Compound  System  Method  Remark  Result
AlCl₂(H₂O)-AsH₂ + Br₂ reaction in water (Al–As bond oxidation, cluster model of AlAs)  reactants plus 3 explicit H2O, etchant conc. 1 M, multistep oxidative route  ωB97M-V/SMD//B3LYP-D4  this method missed its lab check; rough, as its top isn't a saddle; the metal has fewer neighbors than in many solids, so may react far more easily than its film; the metal may hold too few waters; ωB97M-V's barriers on metals are below measured ones  activation free energy at 25 °C (largest rise from the reactants or any earlier minimum) 8.3 kJ/mol; log10(k$_{Eyring}$/s⁻¹) per bond at 25 °C with 1 mol/L etchant 11.3
the aqueous cleavage of the In-N bond of In(OH)F(H2O)-NHIn(OH)2(H2O) (a cluster model of InN) by H2O2 (keeping its O-O bond)  3 further explicit waters, etchant at 1 mol/L, a path on which the metal first binds the new group  ωB97M-V/SMD//B3LYP-D4  this method missed its lab check; the metal has fewer neighbors than in many solids, so may react far more easily than its film; the metal may hold too few waters; ωB97M-V's barriers on metals are below measured ones; forms with a further bridge, which can be much lower, were left out  Gibbs free energy barrier at 25 °C (largest rise from the reactants or any preceding minimum, including off-path minima) 69.7 kJ/mol; log10(k$_{Eyring}$/s⁻¹) per bond at 25 °C with 1 mol/L etchant 0.6
aqueous cleavage of the Si-O bond of Si(OH)2-O in the ring Si(OH)2O(SiH2O) (a cluster model of strained SiO2) by HF2⁻ with NH4⁺  3 further explicit waters, etchant at 1 mol/L, its parts already together, associative path  LC-ωPBE-D3(BJ)/SMD//B3LYP-D4  this method missed its lab check  activation free energy at 25 °C (largest rise from the reactants or any earlier minimum) 29.2 kJ/mol; common logarithm of the transition-state theory (TST) rate per bond per second with 1 molar pre-associated etchant at 25 °C 7.7
bond-breaking attack by aqueous HF, with H$_{3}$O⁺ present, on the Sc–O bond of the Sc-silicate model cluster Sc(OH)$_{2}$(H$_{2}$O)–OSi(OH)$_{3}$  3 further explicit waters, etchant at 1 mol/L, its parts already together, a path on which the metal first binds the new group  LC-ωPBE-D3(BJ)/SMD//B3LYP-D4  this method missed its lab check; the metal has fewer neighbors than in many solids, so may react far more easily than its film; the metal may hold too few waters; ωB97M-V's barriers on metals are below measured ones; forms with a further bridge, which can be much lower, were left out  activation free energy at 25 °C (largest rise from the reactants or any earlier minimum) 52.7 kJ/mol; common logarithm of the transition-state theory (TST) rate per bond per second with 1 molar pre-associated etchant at 25 °C 3.6